a-InGaZnO₄ cooled at a rate of 3 × 10¹² K/s, O atom (bonded to 1 In, 1 Ga and 2 Zn at 1.89 to 2.19 Å), non-defective cell, melt-quench realization 7 | r2SCAN (remark: such values missed their lab check; a learned potential made the glass) | ¹⁷O quadrupole coupling constant (C_Q): 2.89 MHz | quadrupolar asymmetry parameter η_Q: 0.75
a-GaZnO (Ga:Zn = 2:1), O atom (bonded to 2 Ga and 1 Zn; 2.90 Å from the defect) at an O vacancy holding one H (charge -1; as H on metal; the missing O was bonded to 3 Ga; nearest metals Ga at 1.8 Å, Ga at 2.4 Å, Ga at 2.5 Å, Ga at 2.6 Å and Zn at 3.0 Å) | r2SCAN (remark: such values missed their lab check; a learned potential made the glass; metals trap two of the electrons, and in HSE06 such forms are almost never as stable as charge +1) | ¹⁷O quadrupole coupling constant (C_Q): -5.09 MHz | quadrupolar asymmetry parameter η_Q: 0.35
a-InZnO (In:Zn = 2:1), O atom (bonded to 4 In at 2.13 to 2.24 Å), non-defective cell, melt-quench realization 2 | r2SCAN with semicore states (remark: such values missed their lab check; a learned potential made the glass) | ¹⁷O quadrupole coupling constant (C_Q): 2.11 MHz
amorphous In-Ga oxide (In:Ga = 1:1), O atom (neighbours Ga at 1.95 Å (which has 3 O), In at 2.23 Å (6 O), In at 2.23 Å (6 O), In at 2.37 Å (6 O); 2.6 Å from the defect) at an O vacancy (charge 0; the missing O was bonded to 1 In and 2 Ga; nearest metals Ga at 1.7 Å, Ga at 1.7 Å, In at 2.5 Å, In at 2.9 Å and Ga at 3.2 Å) | r2SCAN (remark: such values missed their lab check; a learned potential made the glass) | ¹⁷O quadrupole coupling constant (C_Q): -4.45 MHz | quadrupolar asymmetry parameter η_Q: 0.39
a-InZnO (In:Zn = 5:1), O atom (bonded to 3 In and 1 Zn; 2.74 Å from the defect) at an O vacancy (charge +2; the missing O was bonded to 3 In and 1 Zn; nearest metals Zn at 2.5 Å, In at 2.6 Å, In at 2.7 Å, In at 2.7 Å and In at 3.0 Å) | HSE06 on r2SCAN geometries (remark: such values missed their lab check; a learned potential made the glass) | ¹⁷O quadrupole coupling constant (C_Q): 4.11 MHz
amorphous In-Ga-Zn-O (In:Ga:Zn = 2:2:1), O atom (bonded to 2 In, 1 Ga and 1 Zn at 1.92 to 2.35 Å), non-defective cell, melt-quench realization 3 | HSE06 on r2SCAN geometries (remark: such values missed their lab check; a learned potential made the glass) | ¹⁷O quadrupole coupling constant (C_Q): -3.03 MHz
amorphous In-Ga-Zn-O (In:Ga:Zn = 2:1:3), O atom (bonded to 1 In and 3 Zn; 2.93 Å from the defect) at interstitial H (charge -1; as H on metal; nearest metals Zn at 1.7 Å, In at 2.0 Å, Zn at 3.0 Å, In at 3.0 Å and Zn at 3.5 Å) | HSE06 on r2SCAN geometries (remark: such values missed their lab check; a learned potential made the glass; usually not the lowest form at this charge; the sign means little, as η is near 1) | ¹⁷O quadrupole coupling constant (C_Q): -2.80 MHz
a-InZnO (In:Zn = 1:5), O atom (bonded to 1 In and 3 Zn; 2.59 Å from the defect) at interstitial H (charge -1; as a hydroxyl; nearest metals Zn at 2.3 Å, Zn at 2.4 Å, Zn at 2.4 Å, Zn at 2.5 Å and In at 2.8 Å) | HSE06 on r2SCAN geometries (remark: such values missed their lab check; a learned potential made the glass; it may ionize in a larger cell; metals trap two of the electrons, and in HSE06 such forms are almost never as stable as charge +1) | ¹⁷O quadrupole coupling constant (C_Q): -1.98 MHz
amorphous In-Ga-Zn oxide (In:Ga:Zn = 4:2:3), O atom (bonded to 1 In, 1 Ga and 1 Zn; to 2 In, 1 Ga and 1 Zn without the defect; 3.30 Å from the defect) at interstitial H (charge -1; as a hydroxyl; nearest metals In at 2.6 Å, In at 2.7 Å, In at 2.8 Å, In at 2.8 Å and Zn at 3.1 Å) | LAK on r2SCAN geometries (remark: such values missed their lab check; a learned potential made the glass; it may ionize in a larger cell; metals trap two of the electrons, and in HSE06 such forms are almost never as stable as charge +1; includes a lasting rearrangement of the glass) | ¹⁷O quadrupole coupling constant (C_Q): 4.35 MHz
a-InZnO (In:Zn = 1:3), O atom (bonded to 1 In and 3 Zn at 1.96 to 2.30 Å), non-defective cell, melt-quench realization 3 | r2SCAN (remark: such values missed their lab check; a learned potential made the glass) | ¹⁷O quadrupole coupling constant (C_Q): 1.55 MHz | quadrupolar asymmetry parameter η_Q: 0.65
glassy In₂O₃, O atom (bonded to 4 In at 2.10 to 2.31 Å), non-defective cell, melt-quench realization 3 | LAK on r2SCAN geometries (remark: such values missed their lab check; a learned potential made the glass) | ¹⁷O quadrupole coupling constant (C_Q): 1.33 MHz
amorphous In-Ga-Zn oxide (In:Ga:Zn = 5:1:6), O atom (bonded to 1 In and 3 Zn; 3.10 Å from the defect) at an O vacancy (charge +2; the missing O was bonded to 4 In; nearest metals In at 1.8 Å, In at 2.2 Å, In at 2.2 Å, In at 2.8 Å and In at 3.6 Å) | r2SCAN (remark: such values missed their lab check; a learned potential made the glass; includes a lasting rearrangement of the glass) | ¹⁷O quadrupole coupling constant (C_Q): -1.80 MHz | quadrupolar asymmetry parameter η_Q: 0.53
a-InGaO (In:Ga = 3:1), O atom (bonded to 4 In at 2.06 to 2.54 Å), non-defective cell, melt-quench realization 3 | HSE06 on r2SCAN geometries (remark: such values missed their lab check; a learned potential made the glass) | ¹⁷O quadrupole coupling constant (C_Q): 2.09 MHz
amorphous In-Ga-Zn-O (In:Ga:Zn = 1:3:6), O atom (bonded to 1 In and 2 Zn at 1.92 to 2.08 Å), non-defective cell, melt-quench realization 2 | r2SCAN (remark: such values missed their lab check; a learned potential made the glass) | ¹⁷O quadrupole coupling constant (C_Q): 5.31 MHz | quadrupolar asymmetry parameter η_Q: 0.44
amorphous In-Ga-Zn-O (In:Ga:Zn = 4:1:1), O atom (bonded to 2 In, 1 Ga and 1 Zn at 1.92 to 2.53 Å), non-defective cell, melt-quench realization 4 | HSE06 on r2SCAN geometries (remark: such values missed their lab check; a learned potential made the glass) | ¹⁷O quadrupole coupling constant (C_Q): 3.07 MHz
amorphous In-Ga-Zn-O (In:Ga:Zn = 1:3:2), O atom (bonded to 1 In and 2 Ga; 3.96 Å from the defect) at an O vacancy holding one H (charge +1; as H on metal; the missing O was bonded to 3 Ga; nearest metals Ga at 1.7 Å, Ga at 1.9 Å, Ga at 2.0 Å, Zn at 3.5 Å and Zn at 3.5 Å) | HSE06 on r2SCAN geometries (remark: such values missed their lab check; a learned potential made the glass) | ¹⁷O quadrupole coupling constant (C_Q): 5.77 MHz
a-InZnO (In:Zn = 1:1), O atom (bonded to 3 In and 1 Zn; 2.77 Å from the defect) at interstitial H (charge -1; as H on metal; nearest metals In at 1.8 Å, Zn at 2.3 Å, Zn at 2.7 Å, Zn at 2.9 Å and Zn at 3.0 Å) | HSE06 on r2SCAN geometries (remark: such values missed their lab check; a learned potential made the glass; usually not the lowest form at this charge; includes a lasting rearrangement of the glass) | ¹⁷O quadrupole coupling constant (C_Q): 2.07 MHz
amorphous In-Ga-Zn oxide (In:Ga:Zn = 5:1:3), O atom (bonded to 2 In and 2 Zn at 1.94 to 2.26 Å), defect-free, quenched sample 4 | LAK on r2SCAN geometries (remark: such values missed their lab check; a learned potential made the glass) | ¹⁷O quadrupole coupling constant (C_Q): -0.77 MHz
amorphous In-Ga-Zn-O (In:Ga:Zn = 2:1:1), O atom (bonded to 1 In, 1 Ga and 1 Zn; 3.12 Å from the defect) at an O vacancy holding one H (charge +1; as H on metal; the missing O was bonded to 2 In and 2 Zn; nearest metals Zn at 1.8 Å, Zn at 2.0 Å, In at 2.3 Å, In at 2.6 Å and Ga at 3.4 Å) | r2SCAN (remark: such values missed their lab check; a learned potential made the glass) | ¹⁷O quadrupole coupling constant (C_Q): 3.50 MHz | quadrupolar asymmetry parameter η_Q: 0.89
amorphous In-Ga-Zn-O (In:Ga:Zn = 1:1:2), O atom (bonded to 1 In, 1 Ga and 1 Zn; 3.02 Å from the defect) at interstitial H (charge -1; as H on metal; nearest metals Zn at 1.7 Å, In at 1.9 Å, Ga at 2.9 Å, Zn at 3.4 Å and Zn at 3.5 Å) | r2SCAN (remark: such values missed their lab check; a learned potential made the glass; usually not the lowest form at this charge; the sign means little, as η is near 1) | ¹⁷O quadrupole coupling constant (C_Q): 3.45 MHz | quadrupolar asymmetry parameter η_Q: 0.91
amorphous In-Ga oxide (In:Ga = 2:1), O atom (bonded to 1 In and 3 Ga; 2.69 Å from the defect) at interstitial H (charge +1; as a hydroxyl; nearest metals Ga at 2.5 Å, Ga at 2.6 Å, In at 2.7 Å, In at 2.8 Å and In at 2.9 Å) | HSE06 on r2SCAN geometries (remark: such values missed their lab check; a learned potential made the glass) | ¹⁷O quadrupole coupling constant (C_Q): -2.67 MHz
a-GaZnO (Ga:Zn = 1:5), O atom (bonded to 4 Zn at 1.88 to 2.34 Å), non-defective cell, melt-quench realization 2 | HSE06 on r2SCAN geometries (remark: such values missed their lab check; a learned potential made the glass; the sign means little, as η is near 1) | ¹⁷O quadrupole coupling constant (C_Q): 3.24 MHz